{"compound": "MnGe2Se4", "space_group": "Pnma", "method": "r2SCAN", "density [g/cm³]": 4.80, "energy above competing phases [meV/atom]": 39, "cohesive energy [eV/atom]": 3.45}
{"compound": "Cr₄V₃", "space_group": "R3m", "method": "r2SCAN", "density [g/cm³]": 6.73, "energy above competing phases [meV/atom]": 34, "cohesive energy [eV/atom]": 3.96, "states at Fermi level [per eV per atom]": 0.49}
{"compound": "YZr2In", "space_group": "Cmcm", "method": "r2SCAN", "density [g/cm³]": 6.16, "energy above competing phases [meV/atom]": 41, "cohesive energy [eV/atom]": 4.78, "states at Fermi level [per eV per atom]": 0.75}
{"compound": "AlMn₂Pd₄Sn", "space_group": "P4/mmm", "method": "r2SCAN", "density [g/cm³]": 9.15, "energy above competing phases [meV/atom]": 13, "cohesive energy [eV/atom]": 4.33, "states at Fermi level [per eV per atom]": 0.30}
{"compound": "monoclinic strontium iron tungstate", "method": "r²SCAN+U", "density [g/cm³]": 6.69, "energy above competing phases [meV/atom]": -20}
{"compound": "HgZn2Se3", "space_group": "Imm2", "method": "r2SCAN", "density [g/cm³]": 6.36, "energy above competing phases [meV/atom]": 11, "cohesive energy [eV/atom]": 2.47}
{"compound": "Ca2PF", "space_group": "Pmmn", "method": "r2SCAN", "density [g/cm³]": 2.55, "energy above competing phases [meV/atom]": 23, "cohesive energy [eV/atom]": 4.52}
{"compound": "K2HfBr6", "space_group": "P21/c", "method": "r²SCAN+rVV10", "density [g/cm³]": 4.24, "energy above competing phases [meV/atom]": -64, "cohesive energy [eV/atom]": 3.76}
{"compound": "Hf3Zr6O", "space_group": "Cmc21", "method": "r2SCAN", "density [g/cm³]": 8.66, "energy above competing phases [meV/atom]": 27, "cohesive energy [eV/atom]": 6.20, "states at Fermi level [per eV per atom]": 0.54}
{"compound": "MnO₃₂Sc₇V₈", "space_group": "P1", "method": "r2SCAN", "density [g/cm³]": 4.28, "energy above competing phases [meV/atom]": 46, "cohesive energy [eV/atom]": 6.32}
{"compound": "BaGdCl5", "space_group": "C2/c", "method": "r2SCAN", "density [g/cm³]": 4.28, "energy above competing phases [meV/atom]": 1, "cohesive energy [eV/atom]": 4.56}
{"compound": "BBa₃O₃P", "space_group": "P6₃/mmc", "method": "r2SCAN", "density [g/cm³]": 4.65, "energy above competing phases [meV/atom]": -34, "cohesive energy [eV/atom]": 5.51}
{"compound": "Cr₃Mo₄", "space_group": "I4/mmm", "system": "NM calculation", "method": "r2SCAN", "density [g/cm³]": 9.21, "cohesive energy [eV/atom]": 4.51, "states at Fermi level [per eV per atom]": 0.656}
{"compound": "Fe₃GeH₄Li₁₂O₃₂P₈", "space_group": "P1̄", "method": "r²SCAN+U", "density [g/cm³]": 3.11, "energy above competing phases [meV/atom]": 52}
{"compound": "HfTiRe", "space_group": "Imma", "method": "r2SCAN", "density [g/cm³]": 12.99, "energy above competing phases [meV/atom]": -32, "cohesive energy [eV/atom]": 6.57, "states at Fermi level [per eV per atom]": 1.03}
{"compound": "Mg2ZnTe3", "space_group": "Cmc21", "method": "r²SCAN+rVV10", "density [g/cm³]": 4.35, "energy above competing phases [meV/atom]": 13, "cohesive energy [eV/atom]": 2.97}